| formula | space group | case | functional | remark | work function [eV] |
|---|---|---|---|---|---|
| W<sub>5</sub>Mo<sub>4</sub> | - | film with its surfaces parallel to the (100) planes, about 9 Å thick, with Ta for the outermost W | HSEsol+SOC | - | 4.2 |
| (10-11)-oriented IrCo surface | R-3m | 9.1 Å film | PBEsol | doubtful: this method may have relaxed the cell to another structure than the given one | 5.2 |
| (11-20)-oriented La<sub>6</sub>Co<sub>2</sub>Pd surface | P-31m | 3.5 Å film | r²SCAN+rVV10 | - | 2.8 |
| TaW5 | C2/m | (110) surface, 12.0 Å film | optPBE-vdW | - | 4.3 |
| HfNb2Sn | P21/m | (100) surface, 8.5 Å film | PBEsol | - | 4.0 |
| MgScZr | P4/nmm | (001) surface, 13.4 Å film | HSE06 | - | 3.1 |
| NiAu2 | - | (001) film, about 13 Å thick, with Pd for the outermost Au | HSE06 | doubtful | 4.7 |
| (110)-oriented Zr<sub>3</sub>Ti<sub>2</sub>Ag surface | P4/mmm | 8.7 Å film | vdW-DF2 | - | 4.2 |
| (001)-oriented NiAu<sub>2</sub>CuSn<sub>2</sub> surface | Immm | 12.7 Å film | PBEsol | - | 4.6 |
| HfIn<sub>2</sub> | - | film with its surfaces parallel to the (010) planes, about 14 Å thick, with Sn for the outermost In | PBEsol | - | 4.0 |
| LiInF3 | - | (001) film, about 13 Å thick (on the ordered crystal's own axes), with Ga for the outermost In | r²SCAN | - | 5.6 |
| (11-20)-oriented Hf<sub>3</sub>C<sub>2</sub> surface | R-3m | 4.9 Å film | HISS | - | 3.3 |
| (010)-oriented ordered Hf<sub>0.5</sub>Zr<sub>1.5</sub>N surface | Amm2 | 11.4 Å film | HSEsol | - | 3.4 |
| (100)-oriented ordered In<sub>0.2</sub>Ga<sub>0.8</sub>Sb surface | I-4 | 4.9 Å film | PBEsol | doubtful | 4.3 |
| (101)-oriented ordered Mg<sub>0.8</sub>Zn<sub>0.2</sub>In surface | P4/mmm | 12.6 Å film | LDA | - | 3.6 |
| (100)-oriented NbW<sub>2</sub>Mo<sub>3</sub> surface | Cmmm | 9.0 Å film | r²SCAN | - | 4.6 |
| (001)-oriented Ti<sub>4</sub>VN<sub>4</sub> surface | I4/m | 6.3 Å film | TM | - | 3.0 |
| (100)-oriented Au<sub>4</sub>GaSnSb<sub>2</sub> surface | I4/mmm | 14.0 Å film | PBEsol | - | 4.6 |
| CoTi2Se4 | - | (110) film, about 10 Å thick | optPBE-vdW | - | 5.0 |
| (001)-oriented Hf<sub>2</sub>Ta<sub>2</sub>C<sub>3</sub> surface | C2/m | 5.3 Å film | r²SCAN+SOC | - | 3.9 |
| (110)-oriented Ti<sub>3</sub>Fe<sub>2</sub>Ga surface | P4/mmm | 8.2 Å film | r²SCAN | - | 4.4 |
| Hf2Nb2Zn | I4/mmm | (110) surface, 4.7 Å film | PBEsol | - | 4.4 |
| (11-20)-oriented SnHgS<sub>2</sub> surface | P-3m1 | 10.9 Å film | r²SCAN | - | 4.6 |
| HfSnSSe<sub>3</sub> | Pm | isolated sheet, 2 layers | LDA | doubtful | 6.2 |